{"compound": "RbCsSe(100) surface", "space_group": "P4/nmm", "system": "11.5 Å slab", "method": "PW91", "remark": "doubtful: it includes the strain energy of another functional's geometry", "surface energy [J/m2]": 0.2}
{"compound": "HfNbC2", "space_group": "P4/mmm", "method": "PBE", "volume [Å³/atom]": 12}